{"compound": "8-layer MoS2 with AbA BcB CaC AbA BcB CaC AbA BcB stacking", "system": "atomic planes listed from the bottom, A/B/C for anions and a/b/c for cations", "method": "rev-vdW-DF2 with spin-orbit coupling", "remark": "not checked against measurements", "fraction of the CBM probability density in layer 3 from the bottom [%]": 22, "fraction of the CBM probability density in layer 4 from the bottom [%]": 7, "fraction of the CBM probability density in layer 5 from the bottom [%]": 2, "fraction of the CBM probability density in layer 6 from the bottom [%]": 0.00, "fraction of the CBM probability density in layer 7 from the bottom [%]": 0.00, "fraction of the CBM probability density in layer 8 from the bottom [%]": 0.00}
{"compound": "8-layer MoSe2 with AbA BcB CaC AbA BcB CaC AbA BcB stacking", "system": "atomic planes listed from the bottom, A/B/C for anions and a/b/c for cations", "method": "r²SCAN+rVV10", "remark": "not checked against measurements", "fraction of the CBM probability density in layer 3 from the bottom [%]": 25, "fraction of the CBM probability density in layer 4 from the bottom [%]": 10, "fraction of the CBM probability density in layer 5 from the bottom [%]": 2, "fraction of the CBM probability density in layer 6 from the bottom [%]": 0.00, "fraction of the CBM probability density in layer 7 from the bottom [%]": 0.00, "fraction of the CBM probability density in layer 8 from the bottom [%]": 0.00}
{"compound": "8-layer stack of BN in Ab Bc Ca Ab Bc Ca Ab Bc stacking", "system": "atomic planes listed from the bottom, A/B/C for anions and a/b/c for cations", "method": "rev-vdW-DF2 with spin-orbit coupling", "remark": "not checked against measurements", "fraction of the CBM probability density in layer 3 from the bottom [%]": 0.00, "fraction of the CBM probability density in layer 4 from the bottom [%]": 2, "fraction of the CBM probability density in layer 5 from the bottom [%]": 7, "fraction of the CBM probability density in layer 6 from the bottom [%]": 21, "fraction of the CBM probability density in layer 7 from the bottom [%]": 38, "fraction of the CBM probability density in layer 8 from the bottom [%]": 32}